First-principles data

With DFT-r2SCAN, we obtain for the Ca-Au-Zn compound Ca3AuZn (space group No. 12) a calculated band gap in the presence of spin-orbit coupling of 0.00 eV. With DFT-r2SCAN, we obtain for HfNbMo4 (space group F-43m) a calculated band gap in the presence of spin-orbit coupling of 0.00 eV. Calculations on SnNb3Se6 (tin niobium selenide) (space group No. 193) with DFT-HSE06 yield a calculated band gap in the presence of spin-orbit coupling of 0.00 eV. With DFT-HSE06, we obtain for La4GeAs2Te (space group P2/m) a calculated band gap in the presence of spin-orbit coupling of 0.00 eV. With DFT-r2SCAN, we obtain for the Ta-Nb-Ni compound TaNbNi (space group No. 46) a calculated band gap in the presence of spin-orbit coupling of 0.00 eV. Calculations on TlCu2OsCl8 (space group P-1) with r²SCAN+rVV10 yield a calculated band gap in the presence of spin-orbit coupling of 0.00 eV. Calculations on BaZnInBi2 (space group C2/m) with DFT-HSE06 yield a calculated band gap in the presence of spin-orbit coupling of 0.00 eV. With r²SCAN+rVV10, we obtain for the Sn-Bi compound Sn3Bi8 (space group No. 2) a calculated band gap in the presence of spin-orbit coupling of 0.00 eV. Calculations on Fe3InSnS2 (iron indium tin sulfide) (space group No. 166) with DFT-r2SCAN yield a calculated band gap in the presence of spin-orbit coupling of 0.00 eV. With DFT-HSE06, we obtain for CaTh3N4 (calcium thorium nitride) (space group No. 221) a calculated band gap in the presence of spin-orbit coupling of 0.00 eV. Calculations on the Hf-Zr-Mo-Ni compound HfZrMoNi (space group No. 216) with DFT-r2SCAN yield a calculated band gap in the presence of spin-orbit coupling of 0.00 eV. Calculations on Sn3SbSe6 (space group No. 11) with DFT-HSE06 yield a calculated band gap in the presence of spin-orbit coupling of 0.00 eV.